Simulation summary

| Compound | Case | Method | Remark | Result |
|---|---|---|---|---|
| amorphous HfO2 surface with an OH density of 6.7 nm⁻² | reaction O-H* + Hf(NMe2)4 → O-Hf(NMe2)3* + HNMe2 (Hf(NMe2)4 = tetrakis(dimethylamido)hafnium) at a full inhibitor layer of butyltrihydroxysilane (bound by Si(nBu)(OH)3 + OH* → SiC4H11O3* + H2O; 4.2 per nm²), 1.19 nm² cell, gas at 10 Pa | transition-state theory on r2SCAN+rVV10 | not checked against measurements; from a constrained structure, not a true saddle; one patch of a glass that a learned potential made; other bonds change too; the reference layer relaxed to a lower form; with estimated vibrations | log10 of the prefactor of the reaction from the adsorbed state in s⁻¹ (250 °C) 9.9; log10 of the rate constant of the reaction from the adsorbed state in s⁻¹ (250 °C) -43.2 |
| TiN(111), with a full layer of O in the places of the next N, and H on one O in three, carrying the product of Ru(chd)(CO)3 → Ru(chd)(CO)2* + CO | H2 adsorbed, 0.93 nm² cell | rev-vdW-DF2//r2SCAN+rVV10 | not checked against measurements | molecular adsorption energy (negative if bound) -0.12 eV |